Calculated properties

polar orthorhombic (Pca21) HfO2 with Be on 3.12% of the cation sites and compensating vacancies on 1.56% of the O sites, (001) film at 0% biaxial strain, one quasi-random Hf31BeO63 cell, uniform polarization reversal with the polar and spacer layers swapping roles by HSE06 on r²SCAN+rVV10 geometries → calculated band gap (at the transition state) 5.57 eV
amorphous In-Ga-Zn-O (In:Ga:Zn = 2:1:2), O atom (bonded to 2 In and 1 Ga; 3.95 Å from the defect) at an O vacancy holding two H (charge +2; as one H on metal and a hydroxyl; the missing O was bonded to 1 In, 1 Ga and 1 Zn; nearest metals Ga at 1.7 Å, In at 2.3 Å, Zn at 2.4 Å, In at 3.3 Å and Zn at 3.4 Å) by HSE06 on r²SCAN geometries (remark: such values missed their lab check; a learned potential made the glass) → quadrupole coupling C_Q of ¹⁷O 5.75 MHz
individual Mg adatom at the Pd(111) B-step with triangular microfacets by transition-state theory on RPBE with PBEsol's prefactor (remark: the same calculation in r2SCAN+rVV10 missed its lab check on barriers; the slab's magnetism may be an artefact) → rate per path of hopping along the step's foot (25 °C) 3.1e+08 s⁻¹, rate per path of hopping along the step's foot (100 °C) 1.9e+09 s⁻¹, rate per path of hopping along the step's foot (250 °C) 1.5e+10 s⁻¹, rate per path of hopping along the step's foot (400 °C) 4.9e+10 s⁻¹
MoBr4 + SiH2I2 → MoBr3I + SiH2BrI (gas-phase ligand exchange) by transition-state theory with Eckart tunneling on r²SCAN-D4//ωB97X-D3(BJ) (remark: not checked against measurements) → log10 of the rate constant in cm³ molecule⁻¹ s⁻¹ (100 °C, high-pressure limit) -25.1, log10 of the rate constant in cm³ molecule⁻¹ s⁻¹ (200 °C, high-pressure limit) -23.0, log10 of the rate constant in cm³ molecule⁻¹ s⁻¹ (300 °C, high-pressure limit) -21.6, log10 of the rate constant in cm³ molecule⁻¹ s⁻¹ (400 °C, high-pressure limit) -20.5